Calculations on a manganese substitutional on gallium neighboring a lithium substitutional on gallium in GaN (q = -1, point group Cs) with r2SCAN meta-GGA yield a mean distance from Li to 3 N neighbours (for the defect's Li) of 2.001 Å and a net spin moment of 3 μB.